{"compound": "Ge3BF9", "space_group": "P21/c, No. 14", "method": "r2SCAN+rVV10", "field gradient Vzz (B) [×10²¹ V/m²]": -0.34, "field gradient's asymmetry (B)": 0.91, "quadrupole coupling size (B) [MHz]": 0.337, "highest NQR line (B) [MHz]": 0.190}
{"compound": "Ca-Au-Sn compound Ca2Au7Sn", "space_group": "P-4m2, No. 115", "method": "r2SCAN", "field gradient Vzz (Ca) [×10²¹ V/m²]": 2.57, "field gradient's asymmetry (Ca)": 0.12, "quadrupole coupling size (Ca) [MHz]": 2.54, "highest NQR line (Ca) [MHz]": 0.543, "field gradient Vzz (Sn) [×10²¹ V/m²]": -8.12, "field gradient's asymmetry (Sn)": 0.00}